First-principles data

compound  symmetry  case  method  remark  electron effective mass [electron masses]
ordered In0.5Ga0.5P0.5As0.5  I2_12_12_1, orthorhombic  -  DFT-LDA  doubtful: the gap is so narrow that the bands may be inverted  0.03
ordered Cd0.75Zn0.25Se  P3m1, trigonal  -0.75% biaxial strain in the (0001) plane  GGA-PBE  -  0.07
ordered In2Te2.5S0.5  Cm, monoclinic  -  mBJ  -  0.19
CsLiS  P6_3/mmc, hexagonal  -  GGA-PBE  -  0.34
MgLa4HgSe8  I-4  -  PBE+D3(BJ)  -  0.20
Bi2FeAlO6  R3, rhombohedral  -  GGA-PBEsol  not the ground state; doubtful: two programs disagree under PBEsol  5.31
In2GaAl2N5  R3m  -  GGA-PBE  -  0.13
Ga5AlN6  R3  +1% uniaxial strain along [0001]  r2SCAN meta-GGA  -  0.20
ordered Sc0.5In0.5N  P4/mmm, tetragonal  -  r2SCAN meta-GGA  -  0.13
ordered GeZr0.5Ti0.5O3  Fm-3m, cubic  -  LAK  -  0.31
Ga4SeS3  -  sheet, -1.6% uniaxial strain in its plane, at right angles to a shortest lattice vector  r2SCAN+D3(BJ)  -  0.36
KAg3O2  P-3m1  -  GGA-PBE  -  2.25